Calculated properties

Q: What does GGA-PBEsol give for In substituting for Cu in Bi2CuO4 (I4/mmm) (1 in 5)?
A: The substitution energy is -1.0 eV.

Task: estimate the r²SCAN+SOC result for a Pd_Ir center in monoclinic Y₄RuIr (C2/c) (substitution level 1/4).
Answer: substitution energy 0.4 eV

Q: What does GGA-PBEsol give for an Ag_Ti center in L12 titanium trialuminide (Pm-3m) (substitution level 1/8)?
A: The substitution energy is 1.9 eV.

Task: estimate the r²SCAN result for a Li_Na center in double perovskite NaLa₂RuO₆ (substitution level 1/4) (remark: not the ground state).
Answer: substitution energy -0.5 eV

Q: What does vdW-DF2 give for a La_Ba center in rhombohedral barium hexafluoroiridate(IV) (R-3m) (substitution level 1/8) (remark: doubtful: it includes the strain energy of another functional's geometry)?
A: The substitution energy is -2.2 eV.

Q: What does PBEsol+D3(BJ) give for a Bi_Cd center in rhombohedral Cd₂HgO₃ (R-3m) (substitution level 1/8) (remark: doubtful: it includes the strain energy of another functional's geometry)?
A: The substitution energy is -0.1 eV.

Q: What does r²SCAN+D4 give for S substituting for N in GaAlNP (Pmc21) (1 in 8)?
A: The substitution energy is 0.6 eV.

Task: estimate the r²SCAN result for a Te_As center (site 7 of 8) in monoclinic In₂GaBAs₄ (Pm) (substitution level 1/16) (remark: doubtful).
Answer: substitution energy 0.6 eV

Q: What does DFT-LDA give for P substituting for O (site 4 of 4) in β-Li3TaO4 (C2/c) (1 in 16) (remark: doubtful: it includes the strain energy of another functional's geometry)?
A: The substitution energy is 8.3 eV.

Q: What does HSE give for a Bi_Hf center (3-fold site) in trigonal Sc₂Hf₃N₄ (P-3m1) (substitution level 1/12)?
A: The substitution energy is 3.0 eV.

Q: What does PET-OMat-S (machine-learned potential) give for Pt substituting for In in PdIn (Pm-3m) (1 in 16)?
A: The substitution energy is 0.4 eV.

Q: What does r²SCAN give for Mg substituting for Sn in Ti4C2GeSn (P-6m2) (1 in 4) (remark: doubtful)?
A: The substitution energy is 0.3 eV.

Q: What does r²SCAN give for a Cr_Rh center in rhombohedral NaRhSe₂ (R-3m) (substitution level 1/7)?
A: The substitution energy is -1.0 eV.

Q: What does r²SCAN+rVV10 give for Pb substituting for K in KLaSiS4 (P21) (1 in 4) (remark: doubtful: it includes the strain energy of another functional's geometry)?
A: The substitution energy is 3.4 eV.

Task: estimate the r²SCAN result for B substituting for C (next to 3 Hf and 3 W) in Hf2Nb2WC5 (R3m) (1 in 20).
Answer: substitution energy 0.2 eV

Task: estimate the DFT-LDA result for a Si_P center (site 5 of 6) in monoclinic ordered GaP₀.₇₅As₀.₂₅ (Pm) (substitution level 1/12) (remark: doubtful: it includes the strain energy of another functional's geometry).
Answer: substitution energy 1.6 eV

Task: estimate the GGA-PBEsol result for Br substituting for S (site 3 of 3) in CdHg2S3 (Cc) (1 in 18).
Answer: substitution energy -0.1 eV

Task: estimate the vdW-DF-cx result for Mn substituting for Pb (3-fold site) in Pb3O4 (P42/mbc) (1 in 12) (remark: doubtful: it includes the strain energy of another functional's geometry).
Answer: substitution energy -0.6 eV

Q: What does GGA-PBEsol give for a Hf_Ti center (14-fold site) in tetragonal TiW (I4/mmm) (substitution level 1/16)?
A: The substitution energy is 0.4 eV.

Q: What does GGA-PBEsol give for a Tl_Al center (site 2 of 2) in tetragonal ordered LaIn₀.₂Al₀.₈ (P4/mmm) (substitution level 1/16)?
A: The substitution energy is -0.1 eV.

Q: What does r²SCAN+SOC give for an Ag_Pt center in B20 PtAl (substitution level 1/16)?
A: The substitution energy is 1.7 eV.

Q: What does r²SCAN+rVV10 give for Li substituting for Ag in AgAl4 (I4/mmm) (1 in 5) (remark: doubtful: it includes the strain energy of another functional's geometry)?
A: The substitution energy is -0.5 eV.

Task: estimate the r²SCAN result for a Si_Ga center in tetragonal ordered In₀.₅Ga₀.₂₅Al₀.₂₅Sb (P-4m2) (substitution level 1/4) (remark: doubtful).
Answer: substitution energy 1.4 eV

Q: What does GGA-PBEsol give for a Zn_Ga center in tetragonal Pt₄GaSn (P4/mmm) (substitution level 1/4)?
A: The substitution energy is 1.0 eV.

Task: estimate the PET-OMAD-S (machine-learned potential) result for an Al_Zn center (site 2 of 3) in orthorhombic Mg₂Zn₅Te₇ (Imm2) (substitution level 1/10).
Answer: substitution energy 0.4 eV

Task: estimate the DFT-LDA result for a S_O center (site 2 of 3) in orthorhombic Sr₂Cu₃O₅ (Cmmm) (substitution level 1/20) (remark: doubtful: it includes the strain energy of another functional's geometry).
Answer: substitution energy 2.7 eV

Q: What does optB88-vdW give for a Sc_Pd center in pyrite-type palladium pernitride (substitution level 1/8) (remark: doubtful: it includes the strain energy of another functional's geometry)?
A: The substitution energy is -3.9 eV.

Task: estimate the r²SCAN+SOC result for a Ba_Sr center in trigonal SrBi₂O₆ (P-31m) (substitution level 1/6).
Answer: substitution energy 0.1 eV

Q: What does TM give for a Zn_Pt center (site 1 of 4) in tetragonal Mg₂ZrPt₉ (P4/mmm) (substitution level 1/18) (remark: doubtful: it includes the strain energy of another functional's geometry)?
A: The substitution energy is 0.3 eV.

Task: estimate the r²SCAN result for a Mo_Zn center in LN-type zinc metatitanate (substitution level 1/8).
Answer: substitution energy 1.1 eV

Task: estimate the MACE-MPA-0 (machine-learned potential) result for an In_Ga center (site 4 of 4) in monoclinic Ga₄Al₃N₇ (Cm) (substitution level 1/8).
Answer: substitution energy 1.5 eV

Q: What does r²SCAN give for a Nb_V center (9-fold site) in orthorhombic SrV₃O₇ (Pmmn) (substitution level 1/12) (remark: doubtful: the cell's symmetry or starting geometry may have kept it from a lower structure)?
A: The substitution energy is 0.2 eV.